DFT results

AM05 predicts that ScAgSe2 (P-3m1) (+1.5% biaxial strain in the (10-10) plane) (remark: doubtful) has a mean electron effective mass of 0.44 m_e.

r2SCAN meta-GGA gives Ag3Nb (P4/nmm) (-1.5% uniaxial strain along [001], other dimensions held) a mean distance to the nearest neighbour of 2.829 Å, a shortest distance from Nb to its first shell of neighbours of 2.829 Å and a longest distance from Nb to its first shell of neighbours of 3.014 Å.

rVV10 predicts that Cr2Ru5Rh5 (P-4m2) (remark: doubtful: it includes the strain energy of another functional's geometry) has a formation energy of 0.07 eV/atom.

r²SCAN+D3(BJ) gives C10H5ClO3 (P-1) (remark: doubtful) a hole mass (harmonic mean over directions) of 6.500 m_e.

r2SCAN meta-GGA predicts that TlSe-type GaInSe2 has a volume of 26.1 Å³/atom.

SevenNet-0 (machine-learned potential) predicts that AuHgLa2Si2 (P-6m2) has a lowest optical phonon at the zone centre (negative if imaginary) of 42.91 cm⁻¹.

MACE-MPA-0 (machine-learned potential) predicts that Cd2K2Rb2SiSn (Amm2) has a volume of 37.8 Å³/atom.

DFT-LDA gives Bi2O4Sr3Te2 (R-3m) a computed smallest direct gap of 1.104 eV.

DFT (PBEsol) predicts that MgO4V2 (R3m) (remark: not the ground state) has a computed band gap of 0.00 eV.

DFT (PBEsol) predicts that B2AsBi (R3m) has a shear modulus (Hill average) of 82.32 GPa, a Young's modulus (Hill average) of 195.2 GPa, an elastic constant C11 of 218.2 GPa, an elastic constant C12 of 48.90 GPa, an elastic constant C13 of 36.26 GPa and an elastic constant C33 of 251.8 GPa.

PET-OMat-S (machine-learned potential) gives AgNi4Se8 (F-43m) a volume of 20.7 Å³/atom.

DFT (PBEsol) gives PrSbSc (I4/mmm) (remark: doubtful) a lattice constant c of 16.48 Å.